Simulation summary

compound & symmetry & case & theory & remark & result & experimental value \\
\hline
NiPt & - & (100) film, about 9 Å thick ({111} on the underlying cubic axes), with Pd for the outermost Pt & BLYP & - & density of electronic states g(E) within roughly 0.2 eV on either side of the Fermi level 1.531 states/eV per atom; spin polarization P close to the Fermi level -70.09 %; largest on-site spin moment 0.862 μB & - \\
O$_{5}$Ta$_{2}$ & Cmmm, no. 65 & (010)-oriented surface, 12.9 Å thick & HSE06@PBE & - & calculated bandgap energy 2.8 eV & bulk O5Ta2 (phase not stated): band gap 3.9 eV \\
Mg$_{2}$O$_{3}$Zn & I4/mmm, no. 139 & (001)-oriented surface, 19.0 Å thick & PBEsol & - & IP 4.5 eV & - \\
MoNbSe$_{4}$ & P-6m2, no. 187 & neutral Mo on the Nb site (Mo$_{Nb}$), 24-site supercell & SCAN & doubtful & density of electronic states g(E) within roughly 0.4 eV on either side of the Fermi level 0.278 states/eV per atom & - \\
Br$_{2}$Pd & C2/c, no. 15 & Te incorporated on the Br sublattice (Te$_{Br}$), with 4.17% tellurium & PBE+D3(BJ) & - & a 12.69 Å; length of lattice vector b 3.927 Å; unit-cell edge length c 6.597 Å; average distance from the dopant site to its 2 nearest neighbors 2.521 Å; relative change in volume per atom -0.099 % & - \\
CoCu5 & P2/m & (001) surface, 6.2 Å film & PBEsol & - & WF 4.9 eV & - \\
AgAuNb$_{2}$Sc$_{2}$ & Cm, no. 8 & - & PBE & - & min. optical phonon freq. at Γ (imag. as negative) 61.63 cm⁻¹ & - \\
ordered Ta$_{0.5}$Nb$_{0.5}$Se$_{4}$ & P422, no. 89 & - & PBEsol & - & heat of formation -0.6 eV per atom & - \\
ordered In$_{0.75}$Ga$_{0.25}$S & Cm, no. 8 & nanosheet, 1-layer & rev-vdW-DF2 & doubtful & IP 6.6 eV & - \\
ferroelectric orthorhombic O$_{2}$Zr & - & Nb incorporated on the Zr sublattice (Nb$_{Zr}$), 1-in-8 replacement & MACE-MPA-0 (machine-learned potential) & - & energy of substitution 2.7 eV & - \\
YSn3 & Pm-3m & - & PBEsol+SOC & doubtful: the k-mesh, or the interpolation on it, may be too coarse & density of electronic states g(E) within roughly 0.2 eV on either side of the Fermi level 0.488 states/eV per atom & - \\
FeI$_{2}$ & - & Ga incorporated on the Fe sublattice (Ga$_{Fe}$) in a sheet, biaxial strain ε$_{∥}$ = +0.5%, Ga doping level 8.33% & PBE & not the ground state & density of electronic states g(E) within roughly 0.4 eV on either side of the Fermi level 0.866 states/eV per atom; spin polarization P close to the Fermi level -90.04 %; total spin magnetic moment of the cell 43 μB; largest on-site spin moment 3.380 μB & - \\
Mg$_{3}$SeTe$_{2}$ & P6$_{3}$mc, no. 186 & - & MACE-MPA-0 (machine-learned potential) & - & heat of formation -1.0 eV per atom & - \\
NiPtSi$_{2}$Ti$_{2}$ & Pmn2$_{1}$, no. 31 & (100)-oriented surface, 7.4 Å thick & PBEsol & - & specific surface energy 2.7 J/m2 & - \\
C49 TiSi2 & Cmcm & neutral Ti vacancy, 30-atom cell, Si-rich & PBEsol & - & defect formation energy 1.0 eV & - \\
ordered Ge$_{0.75}$Si$_{0.25}$ & P-6m2, no. 187 & In incorporated on the Ge sublattice (In$_{Ge}$) (site 1 of 3), 1-in-24 replacement & r2SCAN & - & energy of substitution 0.8 eV & - \\